Simulation summary

With PBEsol on HSE06 geometries, we obtain for N on O's site next to Zn on Ga's site in beta-Ga2O3 (space group C2/m) (charge +2, spin 1, on the Ga site with 4 O at a mean 1.84 Å and the O site with 3 Ga at a mean 1.91 Å, about C1 symmetry, nucleus: O with 3 Ga at 1.85 to 1.94 Å, 2.68 Å from the atom with the most spin) (remark: the ground state is unsure) an isotropic ¹⁷O hyperfine coupling a of -4.39 MHz, an axial ¹⁷O hyperfine coupling b (A∥ = a + 2b) of -2.90 MHz, a quadrupole coupling eQVzz/h of ¹⁷O of 5.47 MHz and a net spin on the atom (in its Voronoi cell) of 0.036 electrons.
With rev-vdW-DF2, we obtain for the band of the C-C stretch of CH3 bonded to C (mixed with the C-C stretch of CH2 bonded to C and Si; one mode per cell) at the reacting site before the step O-H* + O-Si(nPr)Cl2* → (O)2Si(nPr)Cl* + HCl (earlier: Si(nPr)Cl3 binds at O-H and loses Cl as HCl) on amorphous SiO₂ surface with 4.1 OH groups per nm² (computational cell 1.5 nm² in area) (remark: such values missed their lab check in r2SCAN+rVV10; one small patch, and a learned potential made the glass) a harmonic wavenumber of 1022 cm-1.
With r²SCAN, we obtain for Mo2C (space group Pbcn) (ζ-Fe2N-type structure, axes a < c < b, in shear on (100) along [001], other stresses relaxed) a distance between the Mo-C neighbours that the load stretches most (at 15.8% shear strain) of 2.196 Å, a distance between the Mo-C neighbours that the load stretches most (at 17.5% shear strain) of 2.204 Å, a distance between the Mo-C neighbours that the load stretches most (at 19.2% shear strain) of 2.215 Å and a distance between the Mo-C neighbours that the load stretches most (at 21% shear strain) of 2.223 Å.
With transition-state theory on r2SCAN+rVV10, we obtain for the reaction W(CO)6 → W(CO)5* + CO* (dissociative adsorption) on clean Ag(111) (slab model with a 1.15 nm² lateral cell) (remark: this method missed its lab check on barriers) a log10 of the rate constant of crossing the barrier in s⁻¹ (from the adsorbed state, 300 °C) of 4.9 and a log10 of the rate constant of crossing the barrier in s⁻¹ (from the adsorbed state, 400 °C) of 5.9.
Calculations on Cu-doped Ti(0001) (one substitutional dopant, site 2.2 Å below the surface) with rev-vdW-DF2 (remark: this method missed its lab check on pure metals; magnetic, but relaxed without spin) yield a substitution energy (Cu taken from solid Cu, Ti returned to solid Ti) of 0.19 eV and a segregation energy (from the like site 4.5 Å deep, negative if this site is favored) of 0.18 eV.
With HISS, we obtain for an O vacancy near the interface of SiO₂ on the polar faces of Al₀.₂₅Ga₀.₇₅N (1.1 Å into the amorphous SiO2 from interface 2, the N face, (000-1), of Al0.25Ga0.75N against SiO2, total charge 0, reaction: Si-Si + H2 → Si-H + H-Si) (remark: one path at one site in one model; not checked against measurements) an energy of the initial state relative to the neutral site alone and H2 in the gas of 0.02 eV, an energy of the transition state relative to the neutral site alone and H2 in the gas of 2.65 eV and an energy of the final state relative to the neutral site alone and H2 in the gas of 0.58 eV.
Calculations on the complex formed by substitutional Be on the Si site and substitutional O on the C site in 4H-silicon carbide (space group #186) (energetically preferred configuration in each charge state) with HSE (remark: not checked against measurements) yield a lowest principal value of the elastic dipole (positive if it expands the crystal) (charge 0) of -7.3 eV, a middle principal value of the elastic dipole (positive if it expands the crystal) (charge 0) of -6.3 eV and a highest principal value of the elastic dipole (positive if it expands the crystal) (charge 0) of 2.1 eV.
Calculations on the reaction Ni(CH2CHCH2)(Cp)* → Ni(Cp)* + CH2CHCH2* on Ni/Si-terminated NiSi(111) precovered with 1.9 (Cp) per nm² (1.54 nm² cell) with optB88-vdW//rev-vdW-DF2 (remark: the same calculation in rev-vdW-DF2 missed its lab check on clean surfaces' barriers; DFT didn't follow the whole path) yield an activation barrier from the adsorbed reactant of 0.16 eV and an energy of the transition state relative to the gas-phase reactant of -2.00 eV.
Calculations on a Ge vacancy near the interface of pseudomorphic Ge on Si(001) (3.6 Å into the Ge from interface 1, at a site bonded to 4 Ge) with HSE (remark: one site in one model) yield a net spin moment (charge state -2) of 0.00 μB and a shortest distance across the vacancy, Ge-Ge (charge state -2) of 2.75 Å.
Calculations on a free-standing (001) film of 6 cation layers cut from polar orthorhombic (Pca21) ZrO2 (polar axis c, 1×2 cell, with 2 × (OH⁻ added on the positive face and H⁺ added on the negative face), doped with 2 Lu for Zr and 1 O vacancy per 53 Å² cell, dopants in the middle layers) with r2SCAN+rVV10 (remark: not checked against measurements; the doped film is only metastable; includes a rearrangement of a face; sensitive to the arrangement of H; its sign can depend on which middle layer the dopants took) yield a change on doping in the vacuum-level step (polarization's positive face minus polarization's negative face) of -1.37 eV.
Calculations on atomic H_ads on the (100) face of TiN (titanium nitride) (space group #225) (non-reconstructed (501) slab, steps ∥ [010], 10.5 Å terraces, 8.4 Å of step per H atom) with RPBE on rescaled PBEsol geometries (remark: the same calculation in r2SCAN+rVV10 missed its lab check; a single point with large forces left, so relaxing it would change the energy) yield a binding energy to the step (from its best terrace site to its best step site, positive if it gathers at steps) of 0.90 eV, a change in the step energy per length (on moving the H from the terrace to the step) of -105 meV/Å, a log10 of the ratio of its best step site's occupancy to its best terrace site's (dilute Boltzmann estimate at 25 °C) of 15.2, a log10 of the ratio of its best step site's occupancy to its best terrace site's (dilute Boltzmann estimate at 200 °C) of 9.6 and a log10 of the ratio of its best step site's occupancy to its best terrace site's (dilute Boltzmann estimate at 400 °C) of 6.7.
With DD-RSH-CAM, we obtain for Au in an interstitial position in cubic aluminum antimonide (remark: a lower state may be missing; spin-orbit coupling matters here, and is left out; less sure for a partly filled d or f shell; a charge may not be stable; this method missed its lab check) a transition level above valence band (+1/0) of 1.03 eV, a transition level below conduction band (+1/0) of 0.77 eV, a transition level above valence band (0/-1) of 1.07 eV and a transition level below conduction band (0/-1) of 0.72 eV.
Calculations on an F atom (in C5H4F3O2, which has no bond to the surface; bonded to C; one of 3 alike) of reacted trifluoroacetylacetone (enol) (split into C5H4F3O2 (with no bond to the surface) and H (on N)) on Si₃N₄(0001) (β phase, NH₂: 6.0 nm⁻², NH: 6.0 nm⁻²) (surface coverage 0.67 nm⁻²) with PBEsol ΔSCF on r2SCAN+rVV10 geometries (remark: not checked against measurements; other products may be lower) yield a core-level F 1s binding-energy shift (relative to F bonded to C in gaseous Htfac) of -2.16 eV.
With LAK with a full core hole on r2SCAN geometries, we obtain for an O atom (neighbours Zn at 1.91 Å (which has 4 O), Zn at 1.96 Å (4 O), Zn at 2.00 Å (4 O), In at 2.18 Å (5 O)) in a-In-Zn-O (cation ratio In:Zn = 1:2) (defect-free, melt-quenched sample 1, broadened by 1 eV, energy scale aligned to the experimental peak of ZnO) (remark: such values missed their lab check; a learned potential made the glass) an onset of the O K-edge absorption (where the cross-section reaches 0.25 Mb) of 531.97 eV, a centroid of the O K-edge absorption (over 528 to 548 eV) of 538.57 eV, a peak energy of the O K-edge absorption (1st of 2 peaks) of 534.6 eV and a peak energy of the O K-edge absorption (2nd of 2 peaks) of 536.8 eV.
Calculations on a shorted capacitor of wurtzite Al0.86Sc0.14N (0001) between MoSi2(110) electrodes (8 cation planes thick, ordered alloy with zigzag chains of the rarer cation, tetragonal MoSi2 strained to fit the film, abrupt single-domain model) with PBEsol on r2SCAN+rVV10 geometries (remark: the same calculation in HSE06 missed its lab check; the electrode is strained by up to 7.5%; an electrode reconstructed) yield an electron barrier (interface that the polarization points away from) of 1.50 eV, an electron barrier (interface that the polarization points toward) of 1.75 eV, a hole barrier (interface that the polarization points away from) of 1.98 eV and a hole barrier (interface that the polarization points toward) of 1.73 eV.
Calculations on an In atom (with a share of the trapped electrons; neighbours O at 2.08, 2.17 and 2.26 Å; nearest metal Ga at 2.64 Å; 1.57 Å from the defect) at an O vacancy with one H 2.2 Å away (charge -1; as H on metal; the missing O was bonded to 1 In, 1 Ga and 1 Zn; the metals nearest to the vacant site are In at 1.6 Å, Ga at 1.7 Å, Zn at 2.5 Å, Zn at 2.7 Å and Ga at 3.7 Å) in amorphous InGaZnO4 with r²SCAN (remark: not checked against measurements; a learned potential made the glass; metals trap two of the electrons, and in HSE06 such forms are almost never as stable as charge +1; without the cell's charged background, about 0.2 eV higher per unit of positive charge; with the core hole its sign may differ) yield an initial-state In 1s binding-energy shift (relative to its element's mean in the defect-free film) of 0.43 eV and an initial-state In 1s binding-energy shift (relative to the same atom without the defect) of 0.04 eV.
Calculations on Al₃Sc (scandium trialuminide) (space group #221) (L12 structure, P = 8 GPa held constant, [111] uniaxial tension, other stresses relaxed, stress and strain zeroed at the hydrostatic state) with r²SCAN yield a strain enthalpy (at 15% tensile strain) of 197.9 meV/atom, a strain enthalpy (at 17.5% tensile strain) of 253.7 meV/atom, a strain enthalpy (at 20% tensile strain) of 311.3 meV/atom, a strain enthalpy (at 22.5% tensile strain) of 369.4 meV/atom, a strain enthalpy (at 25% tensile strain) of 427.5 meV/atom and a strain enthalpy (at 27.5% tensile strain) of 485.7 meV/atom.
Calculations on a surface Ta atom (bonded to 5 N and H, and to C of the adsorbate; 0.6 Å below the adsorbate-free surface's top heavy atom; one of 2 alike) beside intact adsorbed AlEt3 on clean (100) facet of the cubic polymorph of TaN (distorted structure) (surface coverage 0.65 nm⁻²) with RPBE ΔSCF on r2SCAN+rVV10 geometries (remark: its lab check passed, but had no case like this; the thin slab distorts; the surface is metastable, as it has a lower form; the slab is probably too thin, so it may be 0.4 eV off) yield a core-level Ta 4f7/2 binding-energy shift (relative to the substrate's own line) of -0.17 eV.
Calculations on the reaction AlMe2* → AlMe* + Me* (further dissociation; following AlMe3 → AlMe2* + Me*; the grafted Al is bonded to two Ge of the surface) on clean buckled-dimer Ge(100)-p(2×2) (slab model with a 1.28 nm² lateral cell) with transition-state theory on HSE06-D3(BJ)//r2SCAN+rVV10 (remark: not checked against measurements) yield a log10 of the rate constant of crossing the barrier in s⁻¹ (100 °C) of 1.4, a log10 of the rate constant of crossing the barrier in s⁻¹ (200 °C) of 3.7, a log10 of the rate constant of crossing the barrier in s⁻¹ (300 °C) of 5.1 and a log10 of the rate constant of crossing the barrier in s⁻¹ (400 °C) of 6.2.
Calculations on C diffusion along the Σ9 (114)[1-10] symmetric tilt grain boundary in bcc Mo with GGA-PBEsol (remark: the same calculation in r2SCAN missed its lab check) yield an activation energy including any defect formation (along [1-10]) of 1.77 eV, an activation energy including any defect formation (along [22-1]) of 3.57 eV, an activation energy in the easiest direction minus the bulk's of 0.44 eV and an activation energy in the easiest direction minus the bulk's, plus the segregation energy of -2.33 eV.
With GGA-PBEsol, we obtain for polar o-Hf₀.₅Zr₀.₅O₂ co-doped with cation-site Sc (6.25%) and anion-site Cl (3.12%) (cell and ions relaxed to zero stress, single Hf₁₅Zr₁₅Sc₂O₆₂Cl₂ SQS cell, single-domain state, 1 along the long axis, 3 along P measured from the fluorite phase) (remark: not checked against measurements) a piezoelectric constant e33 of -1.61 C/m², a piezoelectric constant e31 of -1.67 C/m², a piezoelectric constant e32 of -1.66 C/m², a piezoelectric constant e15 of -0.29 C/m² and a piezoelectric constant e24 of 0.65 C/m².
Calculations on an NbOI2-type monolayer of TaOClI (Cl above, I below) (in a form with no polar shift, on its own relaxed lattice) with r²SCAN (remark: not checked against measurements; it has no polar well) yield an energy relative to the polar form of -0.02 meV per 8-atom cell.
Calculations on the complex formed by substitutional Ca on the Al site and H in an interstitial position in wurtzite aluminum nitride (space group #186) (energetically preferred configuration in each charge state) with DD-r2SCAN (remark: not checked against measurements) yield a relaxation volume (charge 0) of 13.7 Å³, a slope of the formation energy with tensile biaxial strain in the (001) plane (charge 0) of -324 meV/% and a slope of the formation energy with tensile strain under uniaxial stress along [100] (charge 0) of -115 meV/%.
Calculations on the reaction CH3CHCHC* → CH2CHCHC* + H* on Al/Ru-terminated RuAl(110) with harmonic transition-state theory on r2SCAN+rVV10//rev-vdW-DF2 (remark: the same calculation in rev-vdW-DF2 missed its lab check on barriers; the slab's lower magnetic state isn't used) yield a log10 of the forward rate constant in s⁻¹ (200 °C) of 8.4, a log10 of the forward rate constant in s⁻¹ (300 °C) of 9.0, a log10 of the forward rate constant in s⁻¹ (400 °C) of 9.4 and a log10 of the backward rate constant in s⁻¹ (300 °C, per site at unit coverages) of 6.9.
Calculations on a 6-layer stack of BN in Ab Bc Ab Ca Bc Ca stacking (stacking listed bottom to top, anions in uppercase) with HSE06 on r2SCAN+rVV10 geometries (remark: not checked against measurements) yield a calculated band gap of 5.42 eV.
With r2SCAN+rVV10//rev-vdW-DF2, we obtain for the reaction HfH(NH2)(Cp)* → HfH(Cp)* + NH2* on Hf/N-terminated HfN(100) (remark: this method puts whole depositions too far uphill) a reaction energy (each species adsorbed separately) of 0.90 eV.
With r2SCAN+rVV10//rev-vdW-DF2, we obtain for the cleavage of adsorbed SiH₂I₂ to adsorbed SiHI₂ plus adsorbed H on Ru/Si-terminated CsCl-type RuSi(110) precovered to 6.2 CO per nm² (slab area 0.97 × 10⁻¹⁴ cm² per cell) (remark: not checked against measurements; it may split as it lands) a reaction energy (each species adsorbed separately) of -0.60 eV.
Calculations on a Ga atom (bonded to 6 O; 3.64 Å from the defect) at an O vacancy holding two H (charge 0; as two H on metals; the missing O was bonded to 2 In and 2 Ga; nearest metals In at 1.9 Å, Ga at 2.1 Å, In at 2.1 Å, Ga at 2.9 Å and Ga at 3.4 Å) in a-In-Ga-O (cation ratio In:Ga = 2:1) with HSE06 on r2SCAN geometries (remark: such values missed their lab check; a learned potential made the glass; includes a lasting rearrangement of the glass) yield a quadrupole coupling C_Q of ⁷¹Ga of 24.5 MHz.
Calculations on a Si dangling bond (backed by three O) with added O near the interface of SiO2 on Si0.5Ge0.5(001) strained to Si (3.2 Å into the a-SiO₂ from interface 2) with HISS (remark: one site in one model; shallow levels aren't counted; a lower structure may be missing; the passivant also bonds to other atoms) yield a stable charge across the gap of Si0.5Ge0.5 of -1 e.
With HSE06 on r2SCAN+rVV10 geometries, we obtain for B3 (zinc blende) Al₀.₇₅Sc₀.₂₅N substitutionally doped with 2.08 cation% Be and 2.08 anion% O (σ = 0, single SQS configuration, Al₃₅Sc₁₂BeN₄₇O) (remark: not checked against measurements) an energy relative to the wurtzite phase of 104.9 meV per formula unit.
With a mean-field microkinetic model on r2SCAN+rVV10//rev-vdW-DF2 (worse than guessing on published processes), we obtain for thermal atomic layer deposition of Mo₅Si₃ from MoCl₄, followed by Si₂Cl₆ and then H₂, on the Si-terminated Mo₅Si₃(110) surface (doses: 10 Pa for 2 s then 100 Pa for 10 s then 100 Pa for 10 s, with 5 s purges) (remark: this model missed its lab check; depends on steps whose barriers are unknown; some by-products' volatility is assumed; no growth of Mo5Si3; that may be false, as this functional puts deposition too far uphill) a net Mo growth per cycle (200 °C) of 0.00 atoms/nm², a net Si growth per cycle (200 °C) of 0.00 atoms/nm², a net Mo growth per cycle (300 °C) of 0.00 atoms/nm², a net Si growth per cycle (300 °C) of 0.00 atoms/nm², a net Mo growth per cycle (400 °C) of 0.13 atoms/nm² and a net Si growth per cycle (400 °C) of 0.046 atoms/nm².
With binary-encounter-Bethe (BEB) theory on G0W0 levels//ωB97X-D3(BJ), we obtain for gaseous Zr(CH2Ph)Cl3 (name: (benzyl)trichlorozirconium) (remark: not checked against measurements) a total electron-impact ionization cross section at 70 eV of 31.3 Å², a total electron-impact ionization cross section at 100 eV of 30.1 Å², a total electron-impact ionization cross section at 200 eV of 23.4 Å², a total electron-impact ionization cross section at 500 eV of 13.5 Å² and a total electron-impact ionization cross section at 1000 eV of 8.16 Å².